Computed values

[r²SCAN+D3(BJ)] In3Ga3S3Te2Se [P31m] (remark: doubtful): hole effective mass mh* harmonically averaged over directions = 1.039 m_e
[LDA] Li2RbAs [Fm-3m, No. 225]: hole effective mass mh* harmonically averaged over directions = 0.237 m_e
[PBEsol] HfPb2GeN4 [Cm, No. 8]: hole effective mass mh* harmonically averaged over directions = 0.763 m_e, Hill shear modulus = 45.15 GPa, VRH Young's modulus = 115.8 GPa, νH = 0.282, isotropic aggregate VP = 3.997 km/s
[PBEsol] Ba2SeS2 [C2/m, No. 12]: hole effective mass mh* harmonically averaged over directions = 0.834 m_e, Hill shear modulus = 18.17 GPa, VRH Young's modulus = 47.86 GPa, largest normal-mode wavenumber at the simulation cell's Brillouin-zone center = 249.6 1/cm, νH = 0.317, isotropic aggregate VP = 3.823 km/s
[rVV10] Sn2Ge2STe3 [Pm, No. 6]: hole effective mass mh* harmonically averaged over directions = 0.433 m_e, Hill shear modulus = 10.88 GPa, VRH Young's modulus = 28.48 GPa, largest normal-mode wavenumber at the simulation cell's Brillouin-zone center = 235.6 1/cm, νH = 0.308
[mTASK] InCd2NaSe3S [Cm, No. 8]: hole effective mass mh* harmonically averaged over directions = 0.606 m_e
[PBEsol] Rb2SeCl4I2 [I4/m] (remark: doubtful): hole effective mass mh* harmonically averaged over directions = 1.100 m_e
[PBEsol] Ti2Na2RbCsO6 [Amm2, No. 38] (remark: doubtful): hole effective mass mh* harmonically averaged over directions = 1.895 m_e